Computed values

thallium tin fluoride Tl2SnF6 in P-3m1, no. 164 by DFT (PBEsol) -> total magnetic moment per atom 0.00 μB/atom
PbTeI6 in R3 by rev-vdW-DF2 -> total magnetic moment per atom 0.00 μB/atom
intermetallic PdPb2 in Fm-3m, no. 225 by DFT (PBE) -> total magnetic moment per atom 0.00 μB/atom
Na1 O3 Rb1 Si1 in Cc, no. 9 by r2SCAN meta-GGA -> total magnetic moment per atom 0.00 μB/atom
lithium nickel nitride LiNiN in P-6m2, no. 187 by DFT (PBEsol) -> total magnetic moment per atom 0.00 μB/atom
Mg5Ga3 in I4/mcm by r2SCAN meta-GGA -> total magnetic moment per atom 0.00 μB/atom
trisodium phosphate in Pmn21, no. 31 by r2SCAN+rVV10 -> total magnetic moment per atom 0.00 μB/atom
M-niobium pentoxide in I4/mmm, no. 139 by r2SCAN meta-GGA -> total magnetic moment per atom 0.00 μB/atom
Na1 O1 Sb1 Sr2 in Cmcm, no. 63 by r2SCAN meta-GGA -> total magnetic moment per atom 0.00 μB/atom
intermetallic Li5Cd in P-62m, no. 189 by r2SCAN meta-GGA -> total magnetic moment per atom 0.00 μB/atom
calcium lutetium selenide CaLu2Se4 in R-3m, no. 166 by HSE06+D3 -> total magnetic moment per atom 0.00 μB/atom
ruthenium osmium silicide RuOsSi2 in Fm-3m, no. 225 by r2SCAN meta-GGA -> total magnetic moment per atom 0.00 μB/atom
mercury zinc nitride Hg4Zn2N in P-3m1, no. 164 by r2SCAN meta-GGA -> total magnetic moment per atom 0.00 μB/atom
DyAlO3 in P63/mmc by r2SCAN meta-GGA (remark: 4f moments left out) -> total magnetic moment per atom 0.00 μB/atom
K2PdH5 in I4/mmm by r2SCAN meta-GGA -> total magnetic moment per atom 0.00 μB/atom
intermetallic LuCoGa5 in P4/mmm, no. 123 by r2SCAN meta-GGA -> total magnetic moment per atom 0.00 μB/atom
Ca1 K2 O4 Si1 in I-4, no. 82 by DFT-LDA -> total magnetic moment per atom 0.00 μB/atom
magnesium indium bismuth hydride MgInBiH in P4/nmm, no. 129 by r2SCAN meta-GGA -> total magnetic moment per atom 0.00 μB/atom
nickel rhodium hydride NiRhH2 in R-3m, no. 166 by DFT (PBEsol) -> total magnetic moment per atom 0.00 μB/atom
Na2HgGeO4 in I-4 by r2SCAN meta-GGA -> total magnetic moment per atom 0.00 μB/atom
Pd4Cu3In in I4/mmm by r2SCAN meta-GGA -> total magnetic moment per atom 0.00 μB/atom
cubic Laves phase LuCo2 by r2SCAN meta-GGA -> total magnetic moment per atom 0.73 μB/atom
sodium azide in Immm, no. 71 by HSE06 hybrid DFT -> total magnetic moment per atom 0.00 μB/atom
intermetallic CsTl4Bi3 in R-3m, no. 166 by r2SCAN meta-GGA -> total magnetic moment per atom 0.00 μB/atom